Calculated properties

* underdense amorphous InGaZnO₄ of density 4.75 g/cm³, Zn atom (bonded to 3 O; 3.86 Å from the defect) at an O vacancy (charge 0; the missing O was bonded to 1 In, 1 Ga and 1 Zn; nearest metals In at 1.5 Å, Zn at 1.7 Å, Ga at 2.7 Å, Zn at 2.9 Å and Zn at 3.5 Å): LAK on r²SCAN geometries (remark: such values missed their lab check; a learned potential made the glass; includes a lasting rearrangement of the glass) ⁶⁷Zn C_Q 58.7 MHz